Calculated properties

[HSE06 on r2SCAN geometries] In-Ga-Zn oxide (amorphous, 4:1:1 metal atomic ratio), O vacancy (charge +1; the missing O was bonded to 1 In, 1 Ga and 2 Zn; nearest metals Ga at 1.7 Å, Zn at 2.3 Å, In at 2.4 Å, Zn at 2.5 Å and Zn at 3.3 Å) (remark: not checked against measurements; a learned potential made the glass; it may ionize in a larger cell; this form is never the stable one in HSE06): standard deviation of the whole ESR pattern from In, Ga and H hyperfine splittings = 71.3 mT, standard deviation of the whole ESR pattern from In, Ga and H hyperfine splittings (without the nucleus that adds most) = 48.0 mT, participation ratio of the spin (as a share of a cell of about 170 atoms) = 0.046
[HSE] alpha-quartz SiO2 (space group P3221), B on Si's site next to P on Si's site, charge +1, spin 1/2, about C1 symmetry, nucleus: O with 2 Si at 1.59 to 1.62 Å, 2.64 Å from the atom with the most spin: principal ¹⁷O hyperfine value (smallest in size) = 2.66 MHz, principal ¹⁷O hyperfine value (middle in size) = 2.74 MHz, principal ¹⁷O hyperfine value (largest in size) = -14.2 MHz, core-polarization part of the isotropic ¹⁷O hyperfine coupling = 4.55 MHz
[RPBE ΔSCF on r2SCAN+rVV10 geometries] bare C54-TiSi2(001), surface Si atom (bonded to Si and 3 Ti, and to O and N of the adsorbate; 0.1 Å below the adsorbate-free surface's top heavy atom) beside reacted NO (split into N (on Si and Ti) and O (on Si and Ti)), coverage 0.64 per nm² (remark: its lab check passed, but had no case like this; the thin slab distorts; the surface is metastable, as it has a lower form; other products may be lower): core-level Si 2p3/2 binding energy (from the Fermi level, calibrated to one measured line) = 100.32 eV, core-level Si 2p3/2 binding-energy shift (relative to the substrate's own line) = 1.25 eV
[harmonic transition-state theory on rev-vdW-DF2] reaction SiHC(CH3)(NCH3)2* → Me-amd* + SiH* on Ir(111), Me-amd: N,N'-dimethylacetamidinate (remark: this method missed its lab check on barriers; no saddle, as the path falls straight to the products; a reactant or product has no intact minimum): log10 of the backward rate constant in s⁻¹ (300 °C, per site at unit coverages) = -4.5
[a collision-limit estimate on r2SCAN-D4//PBE0-D3(BJ)] gas-phase reaction CoCp(CO)(NCMe) → CoCp(NCMe) + CO, NCMe: acetonitrile (remark: not checked against measurements; a ground state's spin is unsure): log10 of an upper bound on the high-pressure rate constant in s⁻¹ (200 °C) = -0.1, log10 of an upper bound on the high-pressure rate constant in s⁻¹ (300 °C) = 3.1, log10 of an upper bound on the high-pressure rate constant in s⁻¹ (400 °C) = 5.4
[r2SCAN+rVV10//rev-vdW-DF2] cyclo[CCCHCHCH](a) → CHCHCCCH(a) step on a CoSi(100) slab with mixed Co–Si termination (remark: the same calculation in rev-vdW-DF2 missed its lab check; the saddle has no imaginary mode on a rigid slab; the slab's lower magnetic state isn't used): activation barrier from the adsorbed reactant = 1.30 eV
[optB88-vdW//r2SCAN+rVV10] bare copper(111), reaction Hf(NEtMe)4 → C12H31HfN4* + H* (by C-H scission; Hf(NEtMe)4 = tetrakis(ethylmethylamido)hafnium) at a full inhibitor layer of pyridine (bound by pyridine → C5H4N* + ½ H2; 4.7 per nm²), supercell area of 1.48 nm² (remark: not checked against measurements; the inhibitors move aside, over an unknown barrier): reaction energy (from the separated reactants to the adsorbed products) = 1.48 eV
[r2SCAN+rVV10//rev-vdW-DF2] dissociation of adsorbed Al(N(CH3)2)3Br into adsorbed Al(N(CH3)2)3 and Br on Al-terminated Al3Ti(110) (remark: this method puts whole depositions too far uphill): reaction energy (each species adsorbed separately) = -0.32 eV